DFT results

crystal; space group; case; method; remark; result
ZrO2 in space group Pca2₁ (No. 29); -; (111) film at -3% biaxial strain, lowest unconstrained path found for polarization reversal in 32 formula units; r2SCAN; "not checked against measurements; the path passes a structure below both polar states"; energy barrier to polarisation reversal, ΔEb 17.7 meV per formula unit
iPr-amd* + HCOOH* → HiPr-amd* + HCOO* on the Cu(111) surface; -; HiPr-amd: N,N'-diisopropylacetamidine, iPr-amd: N,N'-diisopropylacetamidinate; harmonic transition-state theory on r²SCAN+rVV10//rev-vdW-DF2; the same calculation in rev-vdW-DF2 missed its lab check on barriers; "log₁₀(k1/s⁻¹), forward step, per site with θ = 1 for each adsorbed reactant, T = 200 °C 11.4; log₁₀(k1/s⁻¹), forward step, per site with θ = 1 for each adsorbed reactant, T = 300 °C 11.4; log₁₀(k1/s⁻¹), forward step, per site with θ = 1 for each adsorbed reactant, T = 400 °C 11.4; log10 of the reverse rate coefficient in s⁻¹ per surface site at 300 °C, for unit coverages of the reacting species 7.0"
clean TiN(100) surface; -; "MoOCl4 adsorbed on a full inhibitor layer of acetic acid (bound by AcOH → C2H3O2* + ½ H2; 5.6 per nm²), less one molecule per cell,, 1.78 nm² cell"; r²SCAN+rVV10; not checked against measurements; E_ads of the molecule (negative = bound) -4.09 eV
amorphous In-Ga-O with In:Ga = 2:1; -; "H atom (neighbours Ga at 1.72 Å (which has 4 O), In at 2.01 Å (4 O); nearest O at 2.48 and 2.56 Å) at an O vacancy holding one H (charge +1; as H on metal; the missing O was bonded to 1 In and 2 Ga; nearest metals Ga at 2.1 Å, Ga at 2.5 Å, In at 3.1 Å, Ga at 3.2 Å and Ga at 3.6 Å)"; HSE06 on r²SCAN geometries; "such values missed their lab check, which had only other elements; a learned potential made the glass"; "C_Q (e²qQ/h) of ²H 0.061 MHz; electric-field-gradient (EFG) asymmetry η 0.18"
beta-Ga2O3; C2/m; N on O's site, on the O site with 3 Ga neighbours at a mean 1.87 Å, net spin 1 μB at charge 0 and 0 μB at charge -1, in a metastable form at charge -1; HSE06 + one-dimensional multiphonon theory; "the host also self-traps holes; other routes probably dominate; such values missed their lab check badly, and real capture can be far faster"; "direct MPE hole capture cross section at 300 K (initial charge -1) 1.3e-21 cm²; direct MPE hole capture cross section at 150 K (initial charge -1) 2.9e-22 cm²; direct MPE hole capture cross section at 450 K (initial charge -1) 1.2e-20 cm²; hole capture coefficient Cp at 300 K by direct multiphonon capture, initial charge state -1 8.1e-15 cm³/s; Ea(σp) near 300 K, q = -1 before capture 0.11 eV"
gas-phase dissociative electron attachment e⁻ + MoO2Cl(NEt2) → MoO2Cl⁻ + NEt2; -; -; B2GP-PLYP-D3(BJ)//ωB97X-D3(BJ); "not checked against measurements; a ground state's spin is unsure"; 0 K thermochemical threshold energy 1.66 eV
gas-phase reaction TiH(OMe)3 → TiH(OMe)2 + OMe; -; -; a collision-limit estimate on r²SCAN-D4//PBE0-D3(BJ); not checked against measurements; "log10 of an upper bound on the high-pressure rate constant in s⁻¹ at 200 °C -27.7; log10 of an upper bound on the high-pressure rate constant in s⁻¹ at 300 °C -19.5; log10 of an upper bound on the high-pressure rate constant in s⁻¹ at 400 °C -13.7"
AlN(0001) fully covered by NH2 and NH3 in a 3:1 ratio, one per top Al site; -; reaction Ru(chd)(CO)3 → Ru(chd)(CO)2* + CO (Ru(chd)(CO)3 = tricarbonyl(1,3-cyclohexadiene)ruthenium), 1.00 nm² cell, gas at 10 Pa; transition-state theory on r²SCAN+rVV10; "this method missed its lab check on sticking probabilities; the polar slab has an unscreened field"; "Arrhenius activation energy of the reaction from the adsorbed state at 250 °C 2.10 eV; log10 of the first-order pre-exponential factor for reaction of the adsorbed species in s⁻¹ at 250 °C 13.6; base-10 logarithm of the unimolecular rate constant from the adsorbed state in s⁻¹ at 250 °C -6.7; decadic logarithm of the reverse reaction rate constant, k in s⁻¹, at 250 °C 11.9; log10 of the reactive sticking probability at 250 °C -19.4"
SiO2-covered GaN(1-100); -; "Ga atom (bonded to 4 N at 1.94 to 1.96 Å; 6.3 Å into the GaN from the interface) in a stack"; r²SCAN ΔSCF on HSE06 geometries; "atoms' shifts narrowly missed their lab check; one small model of the interface"; Ga 2p core-electron binding energy shift (ΔCEBE), with the GaN interior average set to zero 0.00 eV
B3 aluminum arsenide; -; (V_Al + V_As) complex, in its lowest form at each charge; DD-r²SCAN; not checked against measurements; "E(+1/0) - E_VBM 0.69 eV; d(ET − EV)/dp, +1/0 level -18 meV/GPa; ∂(E_CBM − ε(+1/0))/∂P 0 meV/GPa"
gas-phase reaction PtMe2(cod) + H2O → PtMe(OH)(cod) + CH4; -; cod: 1,5-cyclooctadiene; ωB97M-V//PBE0-D3(BJ); not checked against measurements; "reaction enthalpy at 298 K -24.5 kJ/mol; ΔG (298 K, 1 bar) -22 kJ/mol; ΔG (500 K, 1 bar) -19 kJ/mol; ΔG (700 K, 1 bar) -17 kJ/mol"
the reaction IrH(PF3)4* → Ir(PF3)4* + H* on Ir(111); -; -; r²SCAN+rVV10//rev-vdW-DF2; this method puts whole depositions too far uphill; surface reaction energy ΔE, each adsorbate in its own cell -1.90 eV
amorphous InGaZnO4 generated with a cooling rate of 3 K/ps; -; "Ga atom (bonded to 4 O; 3.92 Å from the defect) at an O vacancy holding one H (charge +1; as H on metal; the missing O was bonded to 2 In and 1 Zn; nearest metals Zn at 1.8 Å, In at 2.1 Å, In at 2.1 Å, Ga at 3.3 Å and Zn at 3.5 Å)"; HSE06 on r²SCAN geometries; "such values missed their lab check; a learned potential made the glass"; C_Q(⁷¹Ga) -14.1 MHz
substitutional Sc on the Al site with a paired N vacancy at the 180° domain boundary on the (11-20) plane in wurtzite AlN; -; the armchair inversion boundary, charge +1, defect at (0.333, 0.667, 0) and (-0.333, 0.333, 0) of the non-polar parent's cell, one defect per 107 Å² of wall; r²SCAN on r²SCAN+rVV10 geometries; "not checked against measurements; uncorrected for its images' field, which can attract the wall"; "domain-wall binding energy of the defect (positive = bound) 0.279 eV; absolute energy difference between the two domains 0.000 eV"
an O vacancy in amorphous In-Ga-Zn oxide (In:Ga:Zn = 2:1:2); -; mean over sites; HSE06 + transition-state theory with r²SCAN prefactors; "a learned potential made the glass; not checked against measurements"; "log10 of the vacancy hop rate (s⁻¹), lowest-barrier hop, charge state +2, 100 °C 4.7; log10 of the vacancy hop rate (s⁻¹), lowest-barrier hop, charge state +2, 250 °C 7.1; log10 of the vacancy hop rate (s⁻¹), lowest-barrier hop, charge state +2, 400 °C 8.5"
SiCl3N(CH3)2 on the Ni/Si-terminated (111) surface of NiSi; -; -; rev-vdW-DF2; this method missed its lab check on binding energies; "harmonic ΔG_ads at 200 °C, 10 Pa 0.73 eV; harmonic ΔG_ads at 300 °C, 10 Pa 1.02 eV; harmonic ΔG_ads at 400 °C, 10 Pa 1.31 eV"
gaseous WCl2(NH2); -; name: amidodichlorotungsten; B2GP-PLYP-D3(BJ)//ωB97X-D3(BJ); "not checked against measurements; a ground state's spin is unsure"; "adiabatic ionization potential 7.58 eV; electron affinity (adiabatic) 1.08 eV; vertical detachment energy (VDE) of the anion 1.11 eV"
alpha-quartz silica; -; (Sn_Si + V_O) complex, charge +1, spin 1/2, about C1 symmetry, nucleus: O with 2 Si at 1.62 to 1.63 Å, 3.35 Å from the atom with the most spin; HSE06; this charge is never the stable one; "a_iso(¹⁷O) -6.23 MHz; anisotropic part b of the ¹⁷O hyperfine interaction (A∥ = a_iso + 2b) -1.35 MHz; ¹⁷O quadrupole coupling constant -5.27 MHz; EFG asymmetry (Vxx − Vyy)/Vzz 0.37; integrated spin magnetization in the atom's Voronoi volume 0.015 electrons; integrated s spin density inside the atomic PAW sphere 0.001 electrons"
reaction NbI4(g) + e⁻ → NbI3⁺(g) + I(g) + 2e⁻; -; -; PBE0-D3(BJ)//ωB97X-D3(BJ); "not checked against measurements; includes a large, rough spin-orbit shift"; 0 K thermochemical threshold energy 10.30 eV
amorphous In-Ga-Zn oxide (In:Ga:Zn = 1:2:1); -; O atom (bonded to 3 Ga at 1.88 to 1.89 Å), defect-free, quenched sample 2; LAK on r²SCAN geometries; "such values missed their lab check; a learned potential made the glass"; NQCC C_Q for ¹⁷O 5.33 MHz
Cl transfer to the surface (MoOCl4* → MoOCl3* + Cl*) on the Si-terminated (112) slab of tetragonal MoSi2 with a preadsorbed O layer of 12.1 atoms nm⁻²; -; 1.24 nm² cell; harmonic transition-state theory on RPBE//rev-vdW-DF2; "the surface itself rearranges; an adsorbed state may be short-lived; it may split as it lands; the layer has a lower arrangement that the search missed; may include a further rebuilding of the surface"; "log10 of the forward rate constant in s⁻¹ at 200 °C 10.3; log10 of the forward rate constant in s⁻¹ at 300 °C 11.1; log10 of the forward rate constant in s⁻¹ at 400 °C 11.6"
Si-O bond-breaking step in the etching of borosilicate glass by aqueous F⁻ (cluster model SiF3-OB(OH)2); -; 3 further explicit waters, etchant at 1 mol/L, associative path; DLPNO-CCSD(T)/CBS//B3LYP-D4 plus ωB97M-V/SMD solvation; "this method missed its lab check; the change with temperature is unreliable"; decadic logarithm of the Eyring–Polanyi rate per bond in s⁻¹ at 80 °C with etchant at 1 mol dm⁻³ 4.8
o-HfO2:Si (Pca2₁, 12.5% of cations) with the dopants filling successive neighbouring cation planes stacked along [100]; -; stress-free, Hf28Si4O64 cell, lowest unconstrained path found for polarization reversal in 32 formula units; r²SCAN+rVV10; "not checked against measurements; the saddle is unconfirmed"; energy barrier to polarisation reversal, ΔEb 39.2 meV per formula unit
surface reaction cyclo[CH2CH2CH2CH2CH]* → cyclo[CH2CH2CH2CHCH]* + H* on a C54-TiSi2(111) surface terminated by Si; -; -; harmonic transition-state theory on RPBE//rev-vdW-DF2; -; "log10 of the forward rate constant in s⁻¹ at 200 °C 0.8; log10 of the forward rate constant in s⁻¹ at 300 °C 2.9; log10 of the forward rate constant in s⁻¹ at 400 °C 4.5; log10 of the reverse rate coefficient in s⁻¹ per surface site at 300 °C, for unit coverages of the reacting species 8.6"
TiTaN2; I41/amd; N-vacancy-assisted migration of N-site Ni, an ordered alloy; r2SCAN; "this method missed its lab check; diffusion in real samples may be far faster"; Q with thermal equilibrium vacancies (relative to N2) 4.39 eV
Br-adsorbed Al(110) (θ = 4.4 Br/nm², initially adsorbate-free surface); -; reaction 1/2 Br2(g) → Br(surface), 0.90 nm² cell; rev-vdW-DF2//r²SCAN+rVV10; r2SCAN+rVV10 missed its lab check; "mean reaction energy between zero coverage and this coverage -1.99 eV; mean differential reaction energy over the coverage step from 2.2 per nm² to this coverage -1.96 eV"
dissociation of adsorbed SiHCl2 into adsorbed SiHCl and an adsorbed Cl atom on Si-terminated MnP-type RhSi(011) (axes b < a < c); -; -; r²SCAN+rVV10//rev-vdW-DF2; not checked against measurements; surface reaction energy ΔE, each adsorbate in its own cell -0.27 eV
monoclinic HfO2; P21/c; interstitial Ni, charge +1, spin 1/2, about Ci symmetry, nucleus: Hf with 7 O at 2.08 to 2.24 Å and 1 Ni at 2.48 Å, 2.48 Å from the atom with the most spin, mean of 2 alike; PBEsol on HSE06 geometries; "hardly checked against measurements for such a metal; the isotropic part lacks core polarization"; "isotropic component of the ¹⁷⁷Hf hyperfine tensor -6.99 MHz; ¹⁷⁷Hf anisotropic hyperfine parameter b (A∥ = a + 2b) -0.47 MHz"
amorphous oxide with a metal composition of In:Ga:Zn = 2:1:3; -; "O atom (bonded to 1 In and 2 Zn; to 2 In and 2 Zn without the defect; 3.15 Å from the defect) at an O vacancy (charge 0; the missing O was bonded to 1 In, 1 Ga and 2 Zn; nearest metals Zn at 1.7 Å, In at 1.7 Å, Ga at 2.0 Å, Zn at 2.4 Å and Zn at 3.5 Å)"; HSE06 on r²SCAN geometries; "such values missed their lab check; a learned potential made the glass; it may ionize in a larger cell; includes a lasting rearrangement of the glass"; NQCC C_Q for ¹⁷O 4.31 MHz
silicon; Fd-3m; interstitial carbon atom at a pure-edge Lomer dislocation, Burgers vector 1/2⟨110⟩, line along ⟨110⟩, glide plane (001), core structure: 5/7 ring, one defect per 15.4 Å of line; HSE06 on r²SCAN geometries; "the same calculation in r2SCAN missed its lab check; the crystal between the cell's cores is strongly sheared"; "binding energy to the dislocation (positive = attractive) at a Fermi level 0.23 eV above the VBM 1.70 eV; binding energy to the dislocation (positive = attractive) at a Fermi level 0.93 eV above the VBM 1.79 eV"
6-atom Mo cluster on bare β-Si3N4(0001); -; unreacted with the surface; HSE06+D3(BJ)//r²SCAN+rVV10; "the same calculation in r2SCAN+rVV10 missed its lab check; an atom lies within the surface; the program warned about an electronic state; the surface is metastable, as it has a lower form; the flat form isn't level"; energy of the heaped or upright form less the flat-lying form 0.79 eV
Ti replacing Hf near the interface of an amorphous HfO2 layer on amorphous SiO2; -; 0.4 Å into the amorphous HfO2 from interface 2, at a site bonded to 7 O; HSE06; "one site in one model; this method missed its lab check"; A_iso(47Ti) of the atom with the highest spin population, q = -4 11.8 MHz